Calculated properties

r2SCAN+rVV10 with HSE06 band edges run on SSeSi in P2₁/c, interstitial hydrogen (Hᵢ), in the growth that favours it most finished: formation energy (E_F = E_g/2) = 1.89 eV
r2SCAN with HSE06 band edges run on Sr6SnO8 in Fm-3m, N on O's site, site 24e at 0.21 0 0, in the growth that favours it most (remark: further charges may be stable) finished: formation energy (E_F = E_g/2) = 2.98 eV